Ca2AsH (P4/nmm) by DFT (r2SCAN) -> effective mass of holes in the a–b plane 1.4 m₀, hole eff. mass (c direction) 0.26 m₀
Co2NiO6 (Cmce) by r²SCAN+U+rVV10 -> hole eff. mass (c direction) 1.3 m₀, b-axis hole mass m_h,b 1.4 m₀, effective mass of holes in the a direction 5.2 m₀
C8H12Cl2N6O4 (C2/c) by r²SCAN+rVV10 -> hole eff. mass (c direction) 3.7 m₀, b-axis hole mass m_h,b 3.8 m₀
SrFeP2O8 (P-1) by r²SCAN+U -> effective mass of holes at an angle of 14° to [011] 10 m₀, m_h* (7° from a) 17 m₀
RhCdHoO4 (Imma) by DFT (r2SCAN) -> hole eff. mass (c direction) 1.2 m₀, b-axis hole mass m_h,b 1.8 m₀, effective mass of holes in the a direction 2.2 m₀
AsP3 (R3m) by r²SCAN+rVV10 -> effective mass of holes in the a–b plane 3.2 m₀, hole eff. mass (c direction) 0.19 m₀
Ta2LaO5N (Pc) by DFT (r2SCAN) -> m_h at 15° to the (100) plane normal 1.4 m₀, valence-band hole effective mass at an angle of 15° to c 4.0 m₀, b-axis hole mass m_h,b 13 m₀
Ca2MnWO6 (P21/c) by r²SCAN+U -> hole eff. mass (c direction) 2.6 m₀, b-axis hole mass m_h,b 5.4 m₀
IrNa3F6 (P2_1/c) by DFT (r2SCAN) -> effective mass of holes at an angle of 25° to [101] 49 m₀
C6H12Br2N4NiO2 (P2_1/c) by r²SCAN+rVV10 -> b-axis hole mass m_h,b 12 m₀
AcTeCl (P4/nmm) by r²SCAN+rVV10 -> effective mass of holes in the a–b plane 1.5 m₀, hole eff. mass (c direction) 0.66 m₀
MoLa6O12 (R-3) by DFT (r2SCAN) -> effective mass of holes in the a–b plane 4.5 m₀, hole eff. mass (c direction) 10 m₀
Sm3NS3 (Pnma) by DFT (r2SCAN) -> hole eff. mass (c direction) 0.85 m₀, b-axis hole mass m_h,b 2.4 m₀, effective mass of holes in the a direction 2.6 m₀
KH3Cl4 (R-3c) by DFT (r2SCAN) -> effective mass of holes in the a–b plane 14 m₀, hole eff. mass (c direction) 9.3 m₀
In2GeTe (I-42d) by r²SCAN+rVV10 -> effective mass of holes in the a–b plane 0.34 m₀, hole eff. mass (c direction) 0.43 m₀
Ti2Ca2BaH14 (I4/mmm) by DFT (r2SCAN) -> effective mass of holes in the a–b plane 0.97 m₀
PaRbGeO5 (C2/c) by DFT (r2SCAN) -> valence-band hole effective mass at an angle of 4° to c 1.1 m₀, m_h at 4° to the (100) plane normal 11 m₀, b-axis hole mass m_h,b 14 m₀
silver orthovanadate (Pmn2_1) by DFT (r2SCAN) -> b-axis hole mass m_h,b 1.6 m₀, effective mass of holes in the a direction 3.9 m₀, hole eff. mass (c direction) 11 m₀
Li2C2N8·2H2O (P-1) by r²SCAN+rVV10 -> effective mass of holes in the a direction 10 m₀
TiRb4O4 (P-1) by DFT (r2SCAN) -> effective hole mass along a direction 10 degrees from the crystallographic b axis 4.1 m₀, effective mass of holes at an angle of 17° to [1−11] 9.0 m₀, effective mass of holes at an angle of 10° to [10−1] 27 m₀
W2TlCs3S8 (P-3m1) by r²SCAN+rVV10 -> effective mass of holes in the a–b plane 1.3 m₀, hole eff. mass (c direction) 22 m₀
MoLaO4 (P4/nbm) by r²SCAN+U -> effective mass of holes in the a–b plane 1.8 m₀, hole eff. mass (c direction) 0.92 m₀
RbH3P2O6 (P-1) by DFT (r2SCAN) -> effective mass of holes at an angle of 3° to [011] 5.0 m₀
AgGeH2F8 (P-1) by r²SCAN+rVV10 -> valence-band hole effective mass at an angle of 4° to c 5.2 m₀, m_h* (8° from a) 21 m₀
C11H10O2 (P-1) by r²SCAN+rVV10 -> b-axis hole mass m_h,b 2.1 m₀
W2CoLa2Ba2O12 (R-3m) by r²SCAN+U -> effective mass of holes in the a–b plane 2.4 m₀
Gd2GeAt2 (R-3m) by r²SCAN+rVV10 -> effective mass of holes in the a–b plane 0.69 m₀, hole eff. mass (c direction) 6.2 m₀
Ho2NdK3S6 (C2/m) by r²SCAN+rVV10 -> effective mass of holes in the a direction 0.64 m₀, b-axis hole mass m_h,b 0.65 m₀, hole effective mass m_h* normal to the (001) plane 3.6 m₀
C14H21NO (P2_1) by r²SCAN+rVV10 -> hole eff. mass (c direction) 16 m₀, b-axis hole mass m_h,b 19 m₀
Rb3AsF6 (R3) by DFT (r2SCAN) -> effective mass of holes in the a–b plane 14 m₀, hole eff. mass (c direction) 21 m₀
RbGe2Cl5 (Cmcm) by r²SCAN+rVV10 -> effective mass of holes in the a direction 0.19 m₀, hole eff. mass (c direction) 5.2 m₀, b-axis hole mass m_h,b 46 m₀
Ni2MgRb3F9 (P-3m1) by r²SCAN+U -> effective mass of holes in the a–b plane 49 m₀